HSE03 predicts that the (010) Sc5HfN6 surface in C2/m, #12 (slab thickness = 9.5 Å) has a vacuum work function of 2.18 eV.
SevenNet-l3i5+D3(BJ) (machine-learned potential) gives Ta_Nb in Mg3Nb6O11 in P-3m1, #164 (1-in-12 replacement) a substitution energy E_sub of -0.25 eV.
r²SCAN+SOC gives Au substituting for Cu (11-fold site) in BaCu8P4 in P-1 (1 in 16) an average DOS within approximately ±0.4 eV of the Fermi level of 0.312 states/eV per atom.
r²SCAN+SOC predicts that In_Ge (4-fold site) in Sr2Pt4AlGe3 in P-4m2, #115 (1-in-12 replacement) has a substitution energy E_sub of 0.19 eV.
SevenNet-0 (machine-learned potential) predicts that V_O^× (6-fold site) in double perovskite Ba2EuNbO6 in I4/m, #87 (relative to the pure elements, supercell of 30 atoms) has an energy of formation of 2.57 eV.
r²SCAN+SOC predicts that Sb substituting for P in YRu4P12 in Im-3 (1 in 24) (remark: doubtful: it includes the strain energy of another functional's geometry) has a substitution energy E_sub of 1.35 eV.
r²SCAN+SOC gives AuAl in P4/nmm, #129 an average DOS within approximately ±0.2 eV of the Fermi level of 0.264 states/eV per atom and an average electron speed at the Fermi level of 7.744 10⁵ m/s.
r²SCAN gives Ta_Ti in TiIrGe in P63/mmc, #194 (1-in-12 replacement) an average DOS within approximately ±0.4 eV of the Fermi level of 0.571 states/eV per atom.
EAM (force field) gives Cu2Au7 in P-31m, #162 a bulk modulus B of 162 GPa.
GGA-PBEsol gives Nb4PdPt5 in Cmmm a theoretical E_gap of 0.00 eV.
HSE06 gives the (100) BeZnSn2As4 surface in I-4, #82 (slab thickness = 5.7 Å) an IP of 4.85 eV.
GGA-PBEsol gives B_i^× in BaNi2Ga2 in I4/mmm, #139 (relative to the pure elements, supercell of 25 atoms) an energy of formation of 0.05 eV.
B1WC gives Pb_Te^× (site 1 of 2) in Pb3CdSeTe3 in Pmmm, #47 (32-atom supercell) a largest atomic spin magnetic moment of 0.313 Bohr magnetons.
HSE06+D3 gives a 2D sheet of InGeTe3 in R-3, #148 (layer count 1) a CBM depth below vacuum of 4.08 eV.
GGA-PBEsol gives N_O (next to 2 Ta) in NaBa3Ta2O9 in P-3m1, #164 (1-in-18 replacement) a substitution energy E_sub of 4.71 eV.
r²SCAN gives the (010) Ag2AsSe3 surface in Imm2, #44 (slab thickness = 6.0 Å) (remark: doubtful) a vacuum work function of 5.40 eV.
r²SCAN gives F_O (site 1 of 4) in CuZnP2O7 in C2, #5 (1-in-28 replacement) a substitution energy E_sub of 0.73 eV.
r²SCAN predicts that a neutral Si vacancy (6-fold site) in Sc3Si5 in P1 (32-atom cell, Si-rich) has an energy of formation of 1.00 eV.
rev-vdW-DF2 predicts that the (11-20) MgGa surface in P-6m2, #187 (slab thickness = 6.3 Å) has a theoretical E_gap of 0.00 eV.
r²SCAN-L gives the (001) LaIrIn2 surface in Cmcm, #63 (slab thickness = 8.1 Å) (remark: doubtful: it includes the strain energy of another functional's geometry) a surface formation energy of 1.02 J m-2.
HSE06 gives Bi_Si (next to 1 Mo, 5 Si, 2 V and 2 W) in ordered VW0.5Mo0.5Si4 in P2/m, #10 (1-in-16 replacement) an average DOS within approximately ±0.4 eV of the Fermi level of 0.253 states/eV per atom.
r²SCAN gives Si_As in BaCu4As2 in R-3m, #166 (1-in-8 replacement) a cell parameter a of 4.174 angstrom, a c of 24.82 angstrom, a mean dopant–neighbour distance over the 7 closest atoms of 2.477 angstrom and a change in average atomic volume of -0.233 %.
r²SCAN predicts that the (001) FeRh2Al8 surface in Immm, #71 (slab thickness = 5.3 Å) (remark: not the ground state) has a theoretical E_gap of 0.00 eV.
HSE06 predicts that YScTi2V2Ir4 in C222, #21 has a speed of sound (shear waves, polycrystal) of 2.247 km/s and a Debye temperature ΘD from the average sound velocity of 288.0 K.
rMS-RPBEl gives W_Cr in Mo7Cr in R-3m, #166 (1-in-4 replacement) (remark: doubtful: it includes the strain energy of another functional's geometry) a substitution energy E_sub of -0.47 eV.
HSE12 predicts that the (11-20) Ti2Ru4PtAl3 surface in R3m, #160 (slab thickness = 4.3 Å) (remark: doubtful: it includes the strain energy of another functional's geometry) has a surface formation energy of 2.73 J m-2.
HSE06 gives Cd_Ir in Mo3Ir in Pm-3n, #223 (1-in-8 replacement) an average DOS within approximately ±0.4 eV of the Fermi level of 0.812 states/eV per atom.
PET-OMat-S (machine-learned potential) predicts that Pd3Pt9Al4 in Amm2, #38 has a V/N of 15.0 Å^3/atom.
GGA-PBEsol gives Ba2SrCd6N6 in P-31m, #162 a V/N of 17.1 Å^3/atom.
r²SCAN predicts that Ga substituting for Si in LuAuSi in P-6m2 (1 in 8) has a cell parameter a of 4.290 angstrom, a c of 7.198 angstrom, a mean dopant–neighbour distance over the 3 closest atoms of 2.578 angstrom and a change in average atomic volume of 0.637 %.
r²SCAN predicts that V_Na^× in NaIrS2 in P-3m1, #164 (36-atom supercell) has a theoretical widest gap in the density of states around EF of 1.459 eV and a theoretical occupied-unoccupied gap of 0.000 eV.
GGA-PBEsol predicts that In4P3As in P3m1 has a V/N of 26.0 Å^3/atom.